Computed values

We ran r2SCAN+rVV10 on B13C2 (01-12) on cubic ZnS (110) and found that its shortest distance across is 1.92 Å and its interface dipole is -0.0429 eV.
We ran r2SCAN+rVV10 on CdZnTe2 (001) [zincblende (100)] on MgO (100) and found that its work of separation is 0.417 J/m², its shortest distance across is 1.99 Å and its interface dipole is 1.15 eV.
When Nb21S8 (100)/Al4C3 (0001) is calculated with r2SCAN+rVV10 with HSE06 band edges (remark: this method failed a lab check: a barrier's change between two metals on one substrate), the electron barrier is 0.719 eV and the hole barrier is 1.42 eV.
We ran HSE06 with r2SCAN's spin-orbit shift on PbO/HfS2 bilayer (remark: unreliable, as it has next to no gap) and found that its theoretical lower sheet's gap is 2.01 eV and its theoretical upper sheet's gap is 3.56 eV.
When the junction between Ga0.75In0.25Sb and AlSb on InP0.8125Sb0.1875(001) is calculated with HSE06+SOC, the electron barrier from the first layer into the second is 0.315 eV, the hole barrier from the first layer into the second is 0.516 eV, the theoretical first layer's gap is 0.455 eV and the theoretical second layer's gap is 1.29 eV.
When NiSi2 (110)/Ca3AsN (100) is calculated with r2SCAN+rVV10 with HSE06 band edges (remark: this method failed a lab check: a barrier's change between two metals on one substrate), the electron barrier is 1.66 eV and the hole barrier is -0.0279 eV.
We ran r2SCAN+rVV10 with HSE06 band edges on Pm-3m SrZrO3(110) on I-42d CuInSe2(110) and found that its valence offset (film less substrate) is -2.50 eV and its conduction offset (film less substrate) is 1.61 eV.
When the NiBr2 (0001)/Si (110) interface is calculated with r2SCAN+rVV10 with HSE06 band edges, the valence offset (film less substrate) is -1.66 eV and the conduction offset (film less substrate) is 0.509 eV.
When Na3P (0001) on CaSe (100) is calculated with r2SCAN+rVV10, the work of separation is 0.492 J/m², the shortest distance across is 2.75 Å and the interface dipole is -0.978 eV.
When VNi3 (112) on cubic GaN (110) is calculated with r2SCAN+rVV10 (remark: this method failed a lab check: work of separation), the work of separation is 3.22 J/m².
When Ti (10-11) on V5Si3 (110) is calculated with r2SCAN+rVV10, the work of separation is 4.64 J/m², the shortest distance across is 2.43 Å and the contact potential is -0.736 eV.
When Zr (10-10)/single-layer WS2 is calculated with r2SCAN+rVV10 with HSE06 band edges (remark: this method failed a lab check: a barrier's change between two contacts, against spectra), the electron barrier is 0.691 eV and the hole barrier is 1.38 eV.